At the r2SCAN level, YMoC2 (No. 62) shows an electric field gradient Vzz at Y of -1.72 ×10²¹ V/m², an electric field gradient asymmetry η at the yttrium nucleus of 0.39, an electric field gradient Vzz at Mo of 6.65 ×10²¹ V/m², an electric field gradient asymmetry η at the molybdenum nucleus of 0.83, an abs(CQ) for Mo of 3.54 MHz and a highest NQR transition frequency for Mo of 0.961 MHz.

According to r2SCAN, EuY2Si3O10 (No. 2) has a ΔE_hull of 0.0 meV/atom, a cohesion energy of 6.72 eV/atom and a density of 4.64 g cm⁻³.